First-principles data

According to ωB97M-V//ωB97X-D3(BJ), the gas-phase ion-pair formation e⁻ + VCl3(NEt2) → VCl2(NEt2)⁺ + Cl⁻ + e⁻ (remark: not checked against measurements) has a thermochemical threshold at 0 K of 7.56 eV.